Calculated properties

* RbLiWO4 in I-4: r2SCAN mean atomic volume 18.6 Å^3/atom
* lithium magnesium cobalt phosphide LiMgCo2P2 in P-3m1, trigonal: PBE mean atomic volume 12.8 Å^3/atom
* LaSbS3 in Pna21: r2SCAN formation energy -1.39 eV atom⁻¹
* Na5Li4NS3 in P-43m, gap: G0W0: the Bethe-Salpeter equation (on r2SCAN's bands) Eb^BSE (lowest singlet exciton) 0.336 eV, energy of the first bright exciton relative to the lowest singlet 0.000 meV, energy spacing from the lowest singlet exciton (S1) to the first nondark one 0.000 meV, total oscillator strength of the lowest bright exciton 1.38 per nm³, first bright exciton's oscillator strength in its most strongly absorbed polarisation 1.4 per nm³, ΔEST 118.0 meV
* calcium aluminum nitride Ca3Al2N4 in P2_1/c, monoclinic: r2SCAN with independent particles and HSE06's gap, at 589 nm Δn at 589 nm (for hν < direct Eg) 0.053, refractive index at 589 nm (for photon energies below the direct gap) 2.29
* BaHg intermetallic in Pm-3m, cubic: anisotropic Eliashberg theory in r2SCAN superconducting transition temperature from anisotropic Eliashberg theory with the r2SCAN functional 0.4 K; vs experiment: superconducting temperature 2.32 K (CsCl type)
* K2MgPb in Cmcm: r2SCAN+rVV10 mean atomic volume 39.0 Å^3/atom
* Bi3(TeO6)(BO3) in P6_3, hexagonal: HSE06 calculated smallest direct gap 4.14 eV, calculated fundamental gap including spin–orbit effects 3.58 eV
* Li2PtGa in F-43m: r2SCAN, from the Fermi surface mean free-carrier plasma frequency ωpl 7.58 eV
* La2Ge2NH in Amm2, orthorhombic: r2SCAN formation energy -0.91 eV atom⁻¹
* Li2Mg2In intermetallic in R3m, rhombohedral: r2SCAN mean atomic volume 19.7 Å^3/atom
* TlSnBi intermetallic in Imm2, orthorhombic: r2SCAN formation energy 0.10 eV atom⁻¹